Computed values

DFT (r2SCAN) run on triclinic Fe₂Co₁₃ (space group P1̄) finished: average Bader volume of Fe = 10.7 Å^3, average Bader volume of Co = 11.0 Å^3
DFT (r2SCAN) run on La2CoRhN (space group P4/mmm) finished: average Bader volume of La = 20.8 Å^3, average Bader volume of Co = 15.8 Å^3, average Bader volume of Rh = 27.8 Å^3, average Bader volume of N = 11.7 Å^3
r²SCAN+rVV10 run on tetragonal La₂GeSe (space group P4/mmm) finished: average Bader volume of La = 23.8 Å^3, average Bader volume of Ge = 36.4 Å^3, average Bader volume of Se = 33.2 Å^3
DFT (r2SCAN) run on Ba2ZnSe2F2 (space group P-4m2) finished: average Bader volume of Ba = 24.6 Å^3, average Bader volume of Zn = 14.9 Å^3, average Bader volume of Se = 35.3 Å^3, average Bader volume of F = 14.8 Å^3
r²SCAN+rVV10 run on K4ZrTe4 (space group P42/nmc) finished: average Bader volume of K = 24.4 Å^3, average Bader volume of Zr = 17.2 Å^3, average Bader volume of Te = 64.0 Å^3
DFT (r2SCAN) run on cubic LaPt₄Sn₁₂ (space group Im3̄) finished: average Bader volume of La = 25.7 Å^3, average Bader volume of Pt = 25.0 Å^3, average Bader volume of Sn = 24.7 Å^3
r²SCAN+rVV10 run on C7H6N2O8 (space group C2) finished: average Bader volume of C = 8.4 Å^3, average Bader volume of H = 2.8 Å^3, average Bader volume of O = 15.8 Å^3, average Bader volume of N = 7.0 Å^3
DFT (r2SCAN) run on rhombohedral LaAu₄Zn₂Al (space group R3̄m) finished: average Bader volume of La = 21.9 Å^3, average Bader volume of Au = 24.4 Å^3, average Bader volume of Zn = 13.7 Å^3, average Bader volume of Al = 6.7 Å^3
r²SCAN+rVV10 run on orthorhombic TlSrPS₄ (space group Pnma) finished: average Bader volume of Tl = 30.4 Å^3, average Bader volume of Sr = 18.7 Å^3, average Bader volume of P = 9.9 Å^3, average Bader volume of S = 29.5 Å^3
r²SCAN+U+rVV10 run on triclinic GaCrF₃ (space group P1̄) finished: average Bader volume of Ga = 22.5 Å^3, average Bader volume of Cr = 10.9 Å^3, average Bader volume of F = 13.6 Å^3
DFT (r2SCAN) run on monoclinic ScCoP (space group P2₁/m) finished: average Bader volume of Sc = 10.0 Å^3, average Bader volume of Co = 12.6 Å^3, average Bader volume of P = 18.4 Å^3
DFT (r2SCAN) run on CuAl2-type AgIn₂ finished: average Bader volume of Ag = 20.2 Å^3, average Bader volume of In = 23.5 Å^3
r²SCAN+U run on orthorhombic Mn₂(SO₃)(OH)₂ (space group Pnma) finished: average Bader volume of Mn = 10.5 Å^3, average Bader volume of H = 2.4 Å^3, average Bader volume of S = 10.9 Å^3, average Bader volume of O = 14.5 Å^3
DFT (r2SCAN) run on tetragonal Ca₂PdCu₃Sn₄ (space group P4̄m2) finished: average Bader volume of Ca = 15.1 Å^3, average Bader volume of Pd = 23.1 Å^3, average Bader volume of Cu = 18.5 Å^3, average Bader volume of Sn = 26.4 Å^3
DFT (r2SCAN) run on tetragonal Sr₃CoON₂ (space group P4/mmm) finished: average Bader volume of Sr = 17.8 Å^3, average Bader volume of Co = 19.6 Å^3, average Bader volume of O = 18.2 Å^3, average Bader volume of N = 17.8 Å^3
DFT (r2SCAN) run on hexagonal Y₃PtGa₅ (space group P6̄2m) finished: average Bader volume of Y = 15.8 Å^3, average Bader volume of Pt = 25.5 Å^3, average Bader volume of Ga = 20.9 Å^3